Computed values

- interstitial O near the interface of amorphous ZrO2 on amorphous SiO2, 0.6 Å into the amorphous ZrO2 from interface 1, bonded to 2 O at charge +2, bonded to 2 Si + 1 Zr at charge -2: TASK (remark: one site in one model; includes a wider rearrangement of the stack; the defect moves or rebonds away from this site; not converged with the cell's size; its depth differs with its charge; the same calculation in HSE06 missed its lab check) disproportionation energy U_eff for 2 D^q → D^(q+1) + D^(q−1), q = 0 0.50 eV
- an O vacancy near the interface of amorphous Al2O3 on ZnO(11-20), 5.6 Å into the ZnO from interface 2, at a site bonded to 4 Zn: HSE (remark: one site in one model; this method missed its lab check) disproportionation energy U_eff for 2 D^q → D^(q+1) + D^(q−1), q = +1 -0.54 eV
- N substituting for O near the a-SiO₂/a-InGaZnO₄ interface, 1.3 Å deep in the a-InGaZnO₄ layer measured from interface 1, bonded to 1 Ga and 2 In: r²SCAN (remark: one site in one model; includes a wider rearrangement of the stack; not converged with the cell's size; the same calculation in HSE06 missed its lab check) disproportionation energy U_eff for 2 D^q → D^(q+1) + D^(q−1), q = +2 0.15 eV, disproportionation energy U_eff for 2 D^q → D^(q+1) + D^(q−1), q = +1 -0.68 eV
- interface-adjacent As vacancy in the Al₂O₃/In₀.₅Ga₀.₅As(001) heterostructure with a cation-terminated In₀.₅Ga₀.₅As surface, 4.9 Å into the In₀.₅Ga₀.₅As from interface 1, the upper cation-terminated (001) face of In₀.₅Ga₀.₅As against Al₂O₃, site bonded to 2 Ga + 2 In: HSE (remark: one site in one model; includes a wider rearrangement of the stack; not converged with the cell's size; this method missed its lab check) disproportionation energy U_eff for 2 D^q → D^(q+1) + D^(q−1), q = +2 -0.60 eV, disproportionation energy U_eff for 2 D^q → D^(q+1) + D^(q−1), q = +1 1.41 eV, disproportionation energy U_eff for 2 D^q → D^(q+1) + D^(q−1), q = 0 -0.14 eV, disproportionation energy U_eff for 2 D^q → D^(q+1) + D^(q−1), q = -1 0.47 eV
- extra O atom at an interstitial site near the amorphous HfO₂/amorphous Al₂O₃ interface, 4.4 Å from interface 2 in a-HfO₂, coordinated by 1 Hf and 2 O in the +2 charge state and by 3 Hf in the -2 charge state: HSE (remark: one site in one model; this method missed its lab check) disproportionation energy U_eff for 2 D^q → D^(q+1) + D^(q−1), q = +1 0.78 eV
- interstitial H near the Si(001)/SiO₂ interface, 1.2 Å from interface 1 into the Si, q = +1: bonded to 2 Si, q = -1: bonded to 1 Si: r²SCAN (remark: one site in one model; the same calculation in HSE06 missed its lab check) disproportionation energy U_eff for 2 D^q → D^(q+1) + D^(q−1), q = 0 -0.08 eV
- interstitial oxygen near the interface between amorphous Al₂O₃ and bixbyite In₂O₃(001), 0.4 Å from interface 2 in a-Al₂O₃, coordinated by 2 Al and 1 In in the +2 charge state and by 4 Al in the -2 charge state: HISS (remark: one site in one model; the defect moves or rebonds away from this site; its depth differs with its charge; a lower state of another sort isn't counted; the same calculation in HSE06 missed its lab check) disproportionation energy U_eff for 2 D^q → D^(q+1) + D^(q−1), q = +1 0.72 eV
- interstitial C defect in the near-interface region of an Al₂O₃/4H-SiC(0001) stack, 0.5 Å into the amorphous Al₂O₃ from interface 2, the C face, (000-1), of 4H-SiC against Al₂O₃, bonded to 1 C + 3 Si at charge +2, bonded to 2 Al + 1 C + 1 Si at charge -4: TASK (remark: one site in one model; includes a wider rearrangement of the stack; involves a charge that breaks a bond of the interface's own; not converged with the cell's size; its depth differs with its charge; the same calculation in HSE06 missed its lab check) disproportionation energy U_eff for 2 D^q → D^(q+1) + D^(q−1), q = 0 1.52 eV
- O vacancy near the interface of SiO₂ on the polar faces of Al₀.₂₅Ga₀.₇₅N, a-SiO₂, 4.4 Å from interface 1 on metal-polar Al₀.₂₅Ga₀.₇₅N(0001), site with 2 Si neighbours: HSE (remark: one site in one model; includes a wider rearrangement of the stack; not converged with the cell's size; this method missed its lab check) disproportionation energy U_eff for 2 D^q → D^(q+1) + D^(q−1), q = +1 0.68 eV
- extra O atom at an interstitial site near the amorphous HfO₂/amorphous In₃GaZn₂O₈ interface, 5.4 Å from interface 2 in a-In₃GaZn₂O₈, bonded to 2 O for q = +2 and to 2 In + 1 Zn for q = -2: TASK (remark: one site in one model; its depth differs with its charge; the same calculation in HSE06 missed its lab check) disproportionation energy U_eff for 2 D^q → D^(q+1) + D^(q−1), q = +1 -0.22 eV
- O interstitial in the interfacial region of Al₂O₃ on Ga-terminated (001) GaAs, 0.5 Å into the GaAs from interface 2, the lower cation-terminated (001) face of GaAs against Al2O3, bonded to 1 As + 1 Ga at charge 0, bonded to 1 Al + 2 Ga at charge -2: HISS (remark: one site in one model; its depth differs with its charge; the same calculation in HSE06 missed its lab check) disproportionation energy U_eff for 2 D^q → D^(q+1) + D^(q−1), q = -1 -1.46 eV
- interstitial H near the Ge(001)/HfO₂ interface, 0.1 Å into the Ge from interface 2, the lower (001) face of Ge against HfO2, bonded to 1 O at charge +1, bonded to 1 O at charge -1: HSE (remark: one site in one model; includes a wider rearrangement of the stack; the H stays a proton, with its electrons on the stack's own atoms; its depth differs with its charge; this method missed its lab check) disproportionation energy U_eff for 2 D^q → D^(q+1) + D^(q−1), q = 0 -1.91 eV